DFT results

According to r2SCAN on HSE06 geometries, Al on Hf's site next to F on O's site in HfO2 (Pca21) (charge -1, spin 1/2, on the O site with 3 Hf at a mean 2.10 Å, about C1 symmetry, nucleus: Hf with 7 O at 2.05 to 2.28 Å, 3.24 Å from the atom with the most spin) (remark: hardly checked against measurements for such a metal; this charge is never the stable one; the electron may be partly the host's own; the orbital term is left out, and may be large; the isotropic part lacks core polarization) has an isotropic component of the ¹⁷⁷Hf hyperfine tensor of -5.00 MHz and a dipolar ¹⁷⁷Hf hyperfine coupling constant T (A∥ = a_iso + 2T) of 6.94 MHz.